| Crystal | Symmetry | Case | Method | Remark | Result | expt. |
|---|---|---|---|---|---|---|
| Hf₄PbSiAs₆ | I4̄2m, #121 | - | HSE06 hybrid DFT | - | DOS within ~0.4 eV of E_F 0.343 states/eV per atom | - |
| Fr₂CsScF₆ | I4/m, #87 | - | EV93 | - | computed energy band gap 6.80 eV | - |
| MgZnO₂ | R3m, #160 | biaxially strained by -1.5% in the (0001) plane, cell otherwise fixed | DFT (PBEsol) | - | E(ε) − E(0) 6.307 meV/atom; average in-plane stress (σ_xx + σ_yy)/2 (tensile > 0) -4.997 GPa | - |
| SrZrO₂S | P4mm, #99 | - | PET-OMAD-S (machine-learned potential) | - | wavenumber of the lowest-lying optical phonon at the Brillouin zone centre (negative if imaginary) 141.1 cm^-1; Tr(κ_L)/3 at 300 K 11.90 W/mK; lattice contribution to the thermal conductivity normal to the c axis at 300 K 14.10 W/mK; lattice thermal conductivity parallel to c (300 K) 7.494 W/mK; direction-averaged lattice contribution to the thermal conductivity at 300 K with every element isotopically pure 12.01 W/mK | - |
| GaBr₂I | P1̄, #2 | under 8 GPa pressure | HSE06+D3 | - | longest Ga–neighbour distance in the first coordination sphere 2.272 Å; relative volume variation -32.80 % | - |
| CaAu₂AgZn₂ | P3̄m1, #164 | - | mBEEF | - | DOS within ~0.2 eV of E_F 0.320 states/eV per atom | - |
| InGa5As3Sb3 | P3m1 | +2.4% biaxial strain in the (0001) plane, other dimensions held | PET-MAD-S 1.6 (machine-learned potential) | without LO-TO splitting | maximum zone-center phonon frequency (no LO-TO splitting) 252 cm^-1 | - |
| ZrPtPd2 | P4/mmm | - | r2SCAN meta-GGA | - | DOS within ~0.2 eV of E_F 0.268 states/eV per atom; mean carrier speed at the Fermi energy 3.069 10⁵ m/s; ħω_p (directional average) 2.612 eV; basal-plane Drude plasma energy ħω_p 2.656 eV; c-axis unscreened plasma energy 2.521 eV; bulk resistivity × MFP, directional mean 43.50 10⁻¹⁶ Ω m² | - |
| YLuO₃ | Pnma, #62 | +4.5% equibiaxial strain in (001) | r²SCAN+D3(BJ)-ATM | - | relative permittivity ε_r (electronic contribution, averaged over directions) 4.123; long-wavelength refractive index n_∞ averaged over polarisation directions 2.031 | - |
| ZnPbF₆ | R3̄, #148 | +3% axial strain along [11̄00] at fixed cross-section | GW (G0W0@r²SCAN) | - | computed smallest direct gap 5.061 eV | - |
| Ba2Ga2TaNbO10 | P-1 | - | vdW-DF-cx | - | conduction-band effective mass 0.90 m₀ | - |
| Ba₅Sb₂OTe | P4/mmm, #123 | - | MACE-MPA-0 (machine-learned potential) | - | wavenumber of the lowest-lying optical phonon at the Brillouin zone centre (negative if imaginary) 30.48 cm^-1 | - |
| ZnHg₂Te₃ | I4̄m2, #119 | - | r²SCAN+D3(BJ) | - | computed smallest direct gap 0.167 eV | - |
| Hf₂TiSe₆ | C2/m, #12 | - | r²SCAN+rVV10 | doubtful: it includes the strain energy of another functional's geometry | formation energy from the elements -1.45 eV/atom | - |
| Ta₄CoSi | I422, #97 | - | PBEsol+DMFT | - | max. long-lived d moment (PM state) 0.154 μ_B; maximum equal-time d-shell moment 1.469 μ_B; quasi-particle mass in units of the bare band mass 1.068 | - |
| LaMoN3 | Pmc21 | - | DFT (PBEsol) | doubtful: it relaxed to a cell whose proportions differ from the given one's by over 8%; without LO-TO splitting | maximum zone-center phonon frequency (no LO-TO splitting) 913 cm^-1 | - |
| WS2 | R-3m | - | r²SCAN+D3(BJ) | doubtful: two programs disagree under rVV10 | lattice parameter c 18.15 Å | - |
| LaGaSe₂ | P2₁, #4 | under 4 GPa pressure | DFT (PBEsol) | without LO-TO splitting | maximum zone-center phonon frequency (no LO-TO splitting) 233 cm^-1 | - |
| GeSbTe₃ | R3m, #160 | ε_[11̄00] = -2.4%, uniaxial | rVV10 | - | V/N 31.7 Å^3/atom | - |
| TiCu₂Sb | P4/mmm, #123 | - | HISS | - | bulk modulus B 126 GPa | - |
| Mg₂LaTaSe₆ | R3̄, #148 | - | GAM | - | elastic tensor component C13 32.01 GPa; elastic tensor component C33 86.01 GPa; elastic tensor component C44 27.79 GPa; isotropic Poisson ratio (VRH) 0.275; polycrystalline longitudinal sound velocity 3.869 km s⁻¹; S-wave velocity of the polycrystalline material 2.154 km s⁻¹ | - |
| Zr₂NbIn | P4/mmm, #123 | - | r2SCAN meta-GGA | - | V/N 21.3 Å^3/atom | - |
| anatase-type SnO2 | I41/amd | - | PET-OMat-S (machine-learned potential) | - | Γ-point frequency of the computational cell's topmost phonon branch 698.8 cm^-1 | - |
| Ga₅P₃Sb₂ | R3m, #160 | - | DFT (PBEsol) | - | bulk modulus B 66 GPa | - |
| wurtzite ZnS | P6₃mc, #186 | shear strain of +2.25% between the [11̄00] and [0001] directions | HSE06 hybrid DFT | - | computed smallest direct gap 3.322 eV; E(ε) − E(0) 0.909 meV/atom; shear stress 0.651 GPa | unstrained ZnS (2H, P63mc): band gap 3.91 eV (2 K, gap at Gamma) |
| CsTe | Pbam, #55 | - | r2SCAN meta-GGA | - | V/N 45.9 Å^3/atom | - |
| ZrPdAuSn | F-43m | - | DFT (PBEsol) | - | wavenumber of the lowest-lying optical phonon at the Brillouin zone centre (negative if imaginary) 82.67 cm^-1 | - |
| Ag₂MnSiS₃Se | Cm, #8 | - | DFT-LDA | doubtful: the gap is so narrow that the bands may be inverted | conduction-band effective mass 2.45 m₀ | - |
| Hg₂Al | Cmmm, #65 | - | DFT-LDA | without LO-TO splitting | maximum zone-center phonon frequency (no LO-TO splitting) 176 cm^-1 | - |
| Ba2AuAs | R-3m | - | BEEF-vdW | - | conduction-band effective mass 0.33 m₀ | - |
| Pb₃Se₂Te | P3̄m1, #164 | - | DFT (PBEsol) | - | formation energy from the elements -0.48 eV/atom | - |
| MgPb3S4 | C2/m | - | SevenNet-l3i5 (machine-learned potential) | - | V/N 24.9 Å^3/atom | - |